Calculations on monoclinic Al₃O₄(OH) (Cc) with HSE yield a theoretical direct band gap of 7.91 eV.
Calculations on monoclinic Cs₂BiInS₄ (P2/c) with HSE yield a theoretical direct band gap of 2.83 eV and a theoretical band gap with SOC of 2.09 eV.